Compound & Space group & Functional & Mean distance from Ge to its 5 nearest neighbours [Å] & Mean distance from Pb to its 5 nearest neighbours [Å] \\
\hline
PbGeSi4C4Sn2 & Cm & GGA-PBEsol & 2.780 & 3.098 \\